Calculated properties

Crystal & Space group & System & Functional & Remark & G$_{bal}$/G$_{bal}$,clean along the same crystal direction \\
\hline
NbAs (niobium arsenide) & I4$_{1}$md, #109 & freestanding 0.68-nm-thick (112)-oriented thin film, 6 atomic layers thick, different top and bottom surfaces, ordered adsorption of Cl (3.2 atoms/nm²) on the Nb-terminated top only, conduction along [1$\bar{1}$0] at 300 K & RPBE on rescaled r²SCAN geometries & not checked against measurements; functionals differ widely on its moments; very sensitive to the Fermi level; for the clean film: very sensitive to the Fermi level & 1.37 \\